First-principles data

- GaAl3 (C2/m), (010) surface, 14.6 Å film: rev-vdW-DF2 (remark: doubtful: it includes the strain energy of another functional's geometry) γ_surf 0.93 J/m²
- PdHfSi (No. 62), (001) facet, slab thickness = 11.3 Å: DFT-PBE (remark: doubtful: it includes the strain energy of another functional's geometry) γ_surf 2.33 J/m²